First-principles data

Within DFT (r2SCAN), NaGaSiO4 (space group P63, #173) is found to have a depth of the self-trapped hole's level of 2.40 eV, a hole self-trapping energy of 0.97 eV and a depth of the level of a hole self-trapped on O of 2.40 eV.
La2OSe2 (space group P21/c, #14) was studied in hybrid DFT (HSE06), where its calculated least direct gap equals 3.02 eV, its calculated band gap with spin-orbit coupling equals 2.90 eV, its density equals 6.10 g/cm³ and its energy above competing phases equals -1 meV/atom.
intermetallic Sc5MgCo4 (space group P4/mmm, #123) was studied in DFT (r2SCAN), where its volume equals 17.2 Å³ per atom.
Ag3PSe4 (space group Pmn21, #31) was studied in hybrid DFT (HSE06), where its calculated least direct gap equals 1.55 eV.
Within DFT (r2SCAN), CaEu4O5 (space group I4/m) is found to have a shear modulus of 68 GPa and a Young's modulus of 168 GPa.
Pd2ZnSi (space group Cmcm) was studied in DFT (r2SCAN), where its shear modulus equals 46 GPa and its Young's modulus equals 124 GPa.
Bi8IrSi7O28 (space group P1) was studied in DFT (r2SCAN), where its net magnetic moment equals 0.00 μB per atom.
The (110) surface of Nb5S4 (space group I4/m) was studied in DFT (r2SCAN), where its surface energy equals 0.91 J/m².
Within DFT (r2SCAN), Zr5FeSb3 (space group P63/mcm) is found to have a formation energy of -0.70 eV per atom.
Within the study of adsorption in HSE06 (starting from r²SCAN+rVV10's structures), the Zn4TeSe3(11-20) surface (space group R3m, #160) is found to have an adsorption energy of CO by HSE06 of -0.21 eV.
intermetallic ThNiCu (space group Pmma, #51) was studied in DFT (r2SCAN), where its calculated band gap equals 0.00 eV.
The (001) surface of CdIn2F4 (space group I4/mmm) was studied in r²SCAN+rVV10 (remark: a learned potential puts a cut that couldn't be used 0.22 J/m² lower; the crystal distorts in a learned potential), where its semilocal ionisation energy equals 6.21 eV and its semilocal electron affinity equals 3.61 eV.
orthorhombic MgSiN2 was studied in hybrid DFT (HSE06), where its least vertical distance from the electrons' band to the next, near its edge, in HSE06, up to 5 eV equals 1.06 eV.
Within DFT (r2SCAN), the zirconium nitride Zr3N2 (space group R-3c, #167) is found to have a density of 6.93 g/cm³, an energy above competing phases of 31 meV/atom, a cohesive energy of 6.91 eV/atom and a states at Fermi level of 0.38 per eV per atom.
the intermetallic Ni3Zn(100) surface (space group Pm-3m, #221) was studied in DFT (r2SCAN), where its surface energy equals 2.15 J/m².
GeTeS (space group P21/c) was studied in DFT (r2SCAN), where its electronic permittivity by r2SCAN equals 8.24.
Within DFT (r2SCAN), the intermetallic Nb7Rh6(02-21) surface (space group R-3m, #166) is found to have a surface energy of 2.49 J/m².
CCl2F2 (space group Fdd2, #43) was studied in r²SCAN+rVV10, where its formation energy equals -1.15 eV per atom.
Within DFT (r2SCAN), the Ag24NbSb7S32(11-1) surface (space group Cm, #8) is found to have a surface energy of 0.29 J/m².
the lanthanum bismuth oxide La3Bi3O11 (space group Pn-3, #201) was studied in hybrid DFT (HSE06), where its formation energy equals -1.98 eV per atom.
Within hybrid DFT (HSE06), Ba3Zn3(TeO6)(PO4)2 (space group P321) is found to have a calculated least direct gap of 5.13 eV and a calculated band gap with spin-orbit coupling of 5.05 eV.
The (221) face of zirconium tantalum germanide Zr2TaGe2 (space group P4/mbm, #127) was studied in r²SCAN+rVV10, where its work function equals 4.04 eV.
Within PBEsol+U+V (U and V by linear response), the copper magnesium vanadium oxide CuMgVO4 (space group Cmcm, #63) (element: V) is found to have a band gap by PBEsol+U+V of 1.86 eV.
The (001) face of vanadium tungsten boride V3W3B8 (space group Pmm2, #25) (slab: large) was studied in RPBE, where its adsorption energy of CO by RPBE equals -1.824 eV.
Within DFT (r2SCAN), Ag3Mn(IO3)6 (space group P-1, #2) is found to have a shear modulus of 21 GPa and a Young's modulus of 54 GPa.
PdCu2 (space group P-3m1) was studied in DFT (r2SCAN), where its bulk modulus equals 170 GPa.
the silver mercury gallium sulfide AgHg2GaS4 (space group I-42m, #121) was studied in hybrid DFT (HSE06), where its calculated least direct gap equals 1.19 eV, its calculated band gap with spin-orbit coupling equals 1.18 eV, its density equals 6.16 g/cm³ and its energy above competing phases equals 2 meV/atom.
PHSF2 (space group P21/c, #14) was studied in r²SCAN+rVV10, where its formation energy equals -1.46 eV per atom.
The (001) surface of LaInO (space group P4/nmm) (slab: large) was studied in the study of adsorption in HSE06 (starting from r²SCAN's structures), where its adsorption energy of CO by HSE06 equals -1.43 eV.
Within RPBE, intermetallic Sc3Ni2 (space group R-3, #148) (remark: −1.00 eV on another face) is found to have an adsorption energy of H by RPBE of -0.74 eV.
Within DFT (r2SCAN), intermetallic Hf2Rh5Sn (space group Pbam, #55) is found to have a calculated band gap of 0.00 eV.
Within vdW-DF3-opt2, the tantalum telluride Ta2Te (space group P4/nmm, #129) is found to have a formation energy of -0.21 eV per atom.